At the DFT (PBEsol) level, Ca2FeAgO6 (calcium iron silver oxide) (R-3, no. 148) (remark: without LO-TO splitting) shows a highest phonon wavenumber at q = 0 (without LO–TO splitting) of 614 cm^-1.
At the SevenNet-0 (machine-learned potential) level, CaCdF4 (calcium cadmium fluoride) (I4_1/amd, no. 141) (remark: without LO-TO splitting) shows a highest phonon wavenumber at q = 0 (without LO–TO splitting) of 366 cm^-1.